Simulation summary

bare Cu(111), ordered monolayer of the phosphonic acid C10H6F17O3P (R-PO(OH)2 → RPO3* + H2, R = 1H,1H,2H,2H-perfluorodecyl)
functional: optB88-vdW on rev-vdW-DF2 geometries
remark: not checked against measurements; a small difference, which magnifies errors
reaction energy per additional molecule as coverage goes from 2.60 to 3.04 nm⁻² (negative if favourable): -3.0 eV
reaction energy per additional molecule as coverage goes from 3.04 to 3.64 nm⁻² (negative if favourable): -2.3 eV

bare Mo(110) substrate, ordered monolayer of the sulfonic acid C12H26O3S (R-SO3H → RSO3* + ½ H2, R = dodecyl)
functional: BEEF-vdW on rev-vdW-DF2 geometries
remark: not checked against measurements; a small difference, which magnifies errors
reaction energy per additional molecule as coverage goes from 3.58 to 4.09 nm⁻² (negative if favourable): -3.5 eV
reaction energy per additional molecule as coverage goes from 4.09 to 4.77 nm⁻² (negative if favourable): -2.5 eV